formula & system & functional & remark & result \\
\hline
clean As-terminated Si(001)-(2×1) & reaction Te (adatom) + As (top layer) → Te (top layer) + As (adatom) (incorporation of an adatom), 2.36 nm² cell & r2SCAN+rVV10 & - & average Te-surface bond length for an adsorbed Te atom 2.59 angstrom; mean tellurium–host bond length with tellurium in the outermost layer 2.61 angstrom \\
clean Ge(001)-2×1, strained by −3.0% in its plane & neutral Te atom on Ge's site, 1.20 nm² cell & r2SCAN+rVV10 & its electronic state is in doubt & mean Te–host bond length at a layer-3 site between the dimer rows 2.71 angstrom \\